Compound, Space group, Functional, ρ(300 K) [μΩ-cm], experiment
NbN, No. 189, GGA-PBEsol, 16, NbN (phase not stated): resistivity 58 μΩ cm
L12 HfAl3, No. 221, GGA-PBEsol, 8, HfAl3 (I4/mmm): resistivity 16.8 μΩ cm (293 K)
ThPo, No. 221, GGA-PBEsol, 9, -
CuS, Amm2, GGA-PBEsol, 32, -
SrCuGe3, No. 107, GGA-PBEsol, 16, -
Ca2MgPd3, No. 166, r²SCAN, 9, -
PdPtZn2, No. 123, r²SCAN, 4, -
MgTi3N4, Cmmm, r²SCAN, 29, -
RbIr4Si3, No. 123, GGA-PBEsol, 13, -
ScCuBe4, Cmmm, r²SCAN, 11, -
Ti3Fe4Si, No. 123, GGA-PBEsol, 16, -
Sr2Pd2Cd, No. 71, r²SCAN, 12, -
Y2RhH2, No. 139, r²SCAN, 12, -
Re3Ir, P63/mmc, GGA-PBEsol, 17, -
CaRu2As2, No. 139, r²SCAN, 22, -
Sc2TcIn, No. 123, GGA-PBEsol, 25, -